Simulation summary

At the r²SCAN molecular dynamics level, one impact of a neutral 50 eV Ar atom on clean W(110) surface (impacting along the normal, in-plane distances 1.57 Å and 1.69 Å from two uppermost W atoms, at 0 K) (remark: not checked against measurements; one trajectory, not a mean) shows a number of ruptured substrate bonds in the final configuration of 0.00.

According to r²SCAN molecular dynamics, one impact of a neutral 25 eV Ar atom on (0001) surface of β-Si3N4 bearing 6.0 NH2 and 6.0 NH per nm² (incident along the normal, aimed at a point 0.1 Å from the highest Si atom, on a line that passes 0.52 Å from H 0.9 Å above the top and 0.98 Å from N at the top, slab at 0 K) (remark: not checked against measurements; one trajectory, not a mean) has a N_broken, slab bonds still broken between remaining atoms after relaxing of 2 and a count of newly formed bonds among the remaining slab atoms after relaxation of 2.

According to r²SCAN molecular dynamics, one impact of a neutral 5 eV F atom on bare amorphous InGaZnO4 (incident along the normal, aimed at a point 0.1 Å from the highest In atom, on a line that passes 1.69 Å from O at the top and 0.10 Å from In 1.2 Å below the top, slab at 0 K) (remark: not checked against measurements; one trajectory, not a mean; a learned potential made the glass) has a number of ruptured substrate bonds in the final configuration of 0.00.

According to r²SCAN molecular dynamics, one impact of a neutral 50 eV Ar atom on bare (-111)-oriented monoclinic HfO2 surface (θ = 30°, impact parameters 0.55 Å to Hf at 1.2 Å below the top and 1.68 Å to O at 0.6 Å below the top, T = 0 K) (remark: not checked against measurements; one trajectory, not a mean) has a N_broken, slab bonds still broken between remaining atoms after relaxing of 3 and a count of newly formed bonds among the remaining slab atoms after relaxation of 3.